HSE06 on r2SCAN geometries run on In-Zn-O in the amorphous phase (In:Zn at. ratio 1:5), O atom (bonded to 1 In and 3 Zn; 2.88 Å from the defect) at interstitial H (charge -1; as H on metal; nearest metals Zn at 1.7 Å, Zn at 1.9 Å, Zn at 2.3 Å, Zn at 2.6 Å and Zn at 3.1 Å) (remark: such values missed their lab check; a learned potential made the glass; usually not the lowest form at this charge) finished: quadrupole coupling C_Q of ¹⁷O = -2.92 MHz
HSE06 on r2SCAN geometries run on amorphous phase of In-Ga-Zn-O with 4:1:1 cation stoichiometry, O atom (bonded to 4 In; 2.74 Å from the defect) at an O vacancy (charge 0; the missing O was bonded to 4 In; nearest metals In at 1.6 Å, In at 2.0 Å, In at 2.2 Å, In at 2.6 Å and Ga at 3.7 Å) (remark: such values missed their lab check; a learned potential made the glass; it may ionize in a larger cell; the sign means little, as η is near 1) finished: quadrupole coupling C_Q of ¹⁷O = -3.39 MHz
HSE06 on r2SCAN geometries run on amorphous InGaZnO4 (cooled at 3 K/ps), O atom (bonded to 1 Ga and 3 Zn; 2.08 Å from the defect) at interstitial H (charge -1; as a hydroxyl; nearest metals Ga at 2.4 Å, Ga at 2.5 Å, Zn at 2.5 Å, Ga at 2.8 Å and In at 2.8 Å) (remark: such values missed their lab check; a learned potential made the glass; the structure isn't a minimum in HSE06; metals trap two of the electrons, and in HSE06 such forms are almost never as stable as charge +1; includes a lasting rearrangement of the glass) finished: quadrupole coupling C_Q of ¹⁷O = -2.70 MHz
LAK on r2SCAN geometries run on amorphous phase of In-Ga-Zn-O with 1:3:2 cation stoichiometry, O atom (bonded to 2 Ga and 1 Zn; 2.47 Å from the defect) at an O vacancy (charge +2; the missing O was bonded to 1 In and 3 Ga; nearest metals Ga at 2.2 Å, In at 2.3 Å, Ga at 2.5 Å, Ga at 2.6 Å and Ga at 3.0 Å) (remark: such values missed their lab check; a learned potential made the glass) finished: quadrupole coupling C_Q of ¹⁷O = -5.37 MHz
r2SCAN with semicore states run on amorphous phase of In-Ga-Zn-O with 2:1:3 cation stoichiometry, O atom (bonded to 2 In and 1 Ga at 1.89 to 2.23 Å), defect-free quenched configuration #2 (remark: such values missed their lab check; a learned potential made the glass) finished: quadrupole coupling C_Q of ¹⁷O = 4.98 MHz
LAK on r2SCAN geometries run on Ga-Zn-O in the amorphous phase (Ga:Zn at. ratio 5:1), O atom (bonded to 3 Ga; 3.05 Å from the defect) (the lower in coupling of 2 such) at an O vacancy holding one H (charge +1; as H on metal; the missing O was bonded to 2 Ga and 2 Zn; nearest metals Ga at 1.9 Å, Zn at 2.0 Å, Zn at 2.3 Å, Ga at 2.4 Å and Ga at 3.2 Å) (remark: such values missed their lab check; a learned potential made the glass; the sign means little, as η is near 1) finished: quadrupole coupling C_Q of ¹⁷O = -5.12 MHz
LAK on r2SCAN geometries run on In-Ga-O in the amorphous phase (In:Ga at. ratio 1:1), O atom (bonded to 3 In; 3.32 Å from the defect) at an O vacancy (charge 0; the missing O was bonded to 1 In and 2 Ga; nearest metals Ga at 1.5 Å, Ga at 1.6 Å, In at 2.3 Å, In at 3.5 Å and Ga at 3.6 Å) (remark: such values missed their lab check; a learned potential made the glass; includes a lasting rearrangement of the glass) finished: quadrupole coupling C_Q of ¹⁷O = 4.22 MHz
HSE06 on r2SCAN geometries run on Ga-Zn-O in the amorphous phase (Ga:Zn at. ratio 1:2), O atom (neighbours Ga at 1.82 Å (which has 4 O), Zn at 1.93 Å (4 O), Zn at 1.93 Å (4 O); 3.33 Å from the defect) at an O vacancy holding one H (charge +1; as H on metal; the missing O was bonded to 1 Ga and 3 Zn; nearest metals Ga at 1.8 Å, Zn at 1.9 Å, Zn at 2.4 Å, Zn at 3.0 Å and Zn at 3.2 Å) (remark: such values missed their lab check; a learned potential made the glass; the sign means little, as η is near 1) finished: quadrupole coupling C_Q of ¹⁷O = 4.62 MHz, field-gradient asymmetry η = 0.99
HSE06 on r2SCAN geometries run on amorphous phase of In-Ga-Zn-O with 1:1:2 cation stoichiometry, O atom (of a hydroxyl; neighbours Zn at 1.97 Å (which has 4 O), Zn at 2.05 Å (4 O), In at 2.31 Å (5 O); H at 0.986 Å; 0.99 Å from the defect) at interstitial H (charge -1; as a hydroxyl; nearest metals Zn at 2.4 Å, Zn at 2.4 Å, Zn at 2.5 Å, Ga at 2.8 Å and In at 3.0 Å) (remark: such values missed their lab check; a learned potential made the glass; it may ionize in a larger cell; metals trap two of the electrons, and in HSE06 such forms are almost never as stable as charge +1) finished: quadrupole coupling C_Q of ¹⁷O = -5.45 MHz, field-gradient asymmetry η = 0.43
r²SCAN run on In-Zn-O in the amorphous phase (In:Zn at. ratio 1:3), O atom (bonded to 2 In and 2 Zn; to 2 In and 1 Zn without the defect; 3.36 Å from the defect) at an O vacancy (charge 0; the missing O was bonded to 1 In and 3 Zn; nearest metals Zn at 1.7 Å, In at 1.9 Å, Zn at 2.1 Å, Zn at 2.4 Å and Zn at 3.2 Å) (remark: such values missed their lab check; a learned potential made the glass; it may ionize in a larger cell; the sign means little, as η is near 1) finished: quadrupole coupling C_Q of ¹⁷O = 4.10 MHz, field-gradient asymmetry η = 0.96
HSE06 on r2SCAN geometries run on amorphous phase of In-Ga-Zn-O with 3:1:2 cation stoichiometry, O atom (bonded to 2 In and 1 Zn; to 2 In, 1 Ga and 1 Zn without the defect; 2.02 Å from the defect) at an O vacancy (charge +2; the missing O was bonded to 3 In and 1 Zn; nearest metals Zn at 1.9 Å, In at 2.3 Å, In at 2.4 Å, In at 2.6 Å and In at 3.4 Å) (remark: such values missed their lab check; a learned potential made the glass; includes a lasting rearrangement of the glass; the sign means little, as η is near 1) finished: quadrupole coupling C_Q of ¹⁷O = 4.08 MHz
HSE06 on r2SCAN geometries run on amorphous phase of In-Ga-Zn-O with 2:2:1 cation stoichiometry, O atom (bonded to 2 In and 1 Ga; 3.99 Å from the defect) at interstitial H (charge -1; as H on metal; nearest metals Zn at 1.6 Å, In at 2.0 Å, In at 3.3 Å, Ga at 3.4 Å and In at 3.6 Å) (remark: such values missed their lab check; a learned potential made the glass; usually not the lowest form at this charge; includes a lasting rearrangement of the glass; the sign means little, as η is near 1) finished: quadrupole coupling C_Q of ¹⁷O = 4.09 MHz
LAK on r2SCAN geometries run on amorphous Ga-Zn oxide (Ga:Zn = 1:5), O atom (bonded to 4 Zn at 1.91 to 2.05 Å), defect-free, quenched sample 1 (remark: such values missed their lab check; a learned potential made the glass) finished: quadrupole coupling C_Q of ¹⁷O = 1.71 MHz
r²SCAN run on amorphous phase of In-Ga-Zn-O with 10:1:1 cation stoichiometry, O atom (bonded to 3 In; 3.03 Å from the defect) at interstitial H (charge -1; as H on metal; nearest metals In at 1.8 Å, In at 2.1 Å, Ga at 2.9 Å, In at 3.6 Å and In at 3.7 Å) (remark: such values missed their lab check; a learned potential made the glass; usually not the lowest form at this charge) finished: quadrupole coupling C_Q of ¹⁷O = 3.95 MHz, field-gradient asymmetry η = 0.20
LAK on r2SCAN geometries run on amorphous phase of In-Ga-Zn-O with 2:1:1 cation stoichiometry, O atom (bonded to 4 In; 2.73 Å from the defect) at an O vacancy (charge 0; the missing O was bonded to 3 In and 1 Zn; nearest metals Zn at 1.8 Å, In at 1.9 Å, In at 2.1 Å, In at 2.2 Å and In at 3.6 Å) (remark: such values missed their lab check; a learned potential made the glass; includes a lasting rearrangement of the glass) finished: quadrupole coupling C_Q of ¹⁷O = 3.95 MHz
HSE06 on r2SCAN geometries run on amorphous In-Ga oxide (In:Ga = 1:2), O atom (bonded to 1 In and 2 Ga at 1.83 to 2.17 Å), defect-free, quenched sample 2 (remark: such values missed their lab check; a learned potential made the glass) finished: quadrupole coupling C_Q of ¹⁷O = 5.17 MHz
LAK on r2SCAN geometries run on amorphous phase of In-Ga-Zn-O with 4:2:3 cation stoichiometry, O atom (bonded to 2 In and 1 Ga; 3.35 Å from the defect) at an O vacancy (charge +2; the missing O was bonded to 4 In; nearest metals In at 2.3 Å, In at 2.3 Å, In at 2.6 Å, In at 2.6 Å and In at 3.3 Å) (remark: such values missed their lab check; a learned potential made the glass) finished: quadrupole coupling C_Q of ¹⁷O = 4.33 MHz
r²SCAN run on amorphous phase of In-Ga-Zn-O with 1:1:4 cation stoichiometry, O atom (bonded to 3 Zn; to 4 Zn without the defect; 2.75 Å from the defect) at an O vacancy (charge +2; the missing O was bonded to 1 In, 1 Ga and 2 Zn; nearest metals Ga at 2.0 Å, Zn at 2.1 Å, Zn at 2.6 Å, In at 2.7 Å and Zn at 3.2 Å) (remark: such values missed their lab check; a learned potential made the glass; includes a lasting rearrangement of the glass) finished: quadrupole coupling C_Q of ¹⁷O = 2.06 MHz, field-gradient asymmetry η = 0.75
LAK on r2SCAN geometries run on In-Ga-O in the amorphous phase (In:Ga at. ratio 1:5), O atom (neighbours Ga at 1.82 Å (which has 4 O), Ga at 1.93 Å (6 O), Ga at 1.98 Å (4 O); 2.76 Å from the defect) at interstitial H (charge -1; as H on metal; nearest metals Ga at 1.7 Å, In at 2.0 Å, Ga at 3.1 Å, Ga at 3.2 Å and Ga at 3.2 Å) (remark: such values missed their lab check; a learned potential made the glass; usually not the lowest form at this charge; includes a lasting rearrangement of the glass) finished: quadrupole coupling C_Q of ¹⁷O = 4.53 MHz, field-gradient asymmetry η = 0.29
r²SCAN run on amorphous phase of In-Ga-Zn-O with 2:1:2 cation stoichiometry, O atom (bonded to 1 In, 1 Ga and 1 Zn; to 1 In, 1 Ga and 2 Zn without the defect; 3.30 Å from the defect) at interstitial H (charge +1; as a hydroxyl; nearest metals In at 2.5 Å, Ga at 2.7 Å, In at 2.7 Å, In at 2.9 Å and Ga at 2.9 Å) (remark: such values missed their lab check; a learned potential made the glass) finished: quadrupole coupling C_Q of ¹⁷O = 4.89 MHz, field-gradient asymmetry η = 0.57
LAK on r2SCAN geometries run on a-In2O3, O atom (bonded to 4 In at 2.14 to 2.23 Å), defect-free quenched configuration #4 (remark: such values missed their lab check; a learned potential made the glass) finished: quadrupole coupling C_Q of ¹⁷O = -1.53 MHz
HSE06 on r2SCAN geometries run on amorphous In-Ga-Zn oxide (In:Ga:Zn = 1:4:1), O atom (bonded to 1 In and 2 Ga; 3.12 Å from the defect) at interstitial H (charge -1; as H on metal; nearest metals In at 1.9 Å, In at 2.0 Å, Zn at 2.8 Å, In at 2.9 Å and Ga at 3.2 Å) (remark: such values missed their lab check; a learned potential made the glass; usually not the lowest form at this charge) finished: quadrupole coupling C_Q of ¹⁷O = 4.56 MHz
HSE06 on r2SCAN geometries run on amorphous phase of In-Ga-Zn-O with 1:3:6 cation stoichiometry, O atom (bonded to 1 Ga and 3 Zn; 3.04 Å from the defect) at an O vacancy holding one H (charge +1; as H on metal; the missing O was bonded to 2 Ga and 2 Zn; nearest metals Ga at 1.9 Å, Zn at 2.1 Å, Zn at 2.5 Å, Ga at 3.0 Å and Zn at 3.1 Å) (remark: such values missed their lab check; a learned potential made the glass) finished: quadrupole coupling C_Q of ¹⁷O = -3.10 MHz
r²SCAN run on amorphous In-Ga-Zn oxide (In:Ga:Zn = 5:1:6), O atom (bonded to 3 In and 1 Zn at 2.06 to 2.32 Å), defect-free, quenched sample 4 (remark: such values missed their lab check; a learned potential made the glass) finished: quadrupole coupling C_Q of ¹⁷O = -3.12 MHz, field-gradient asymmetry η = 0.83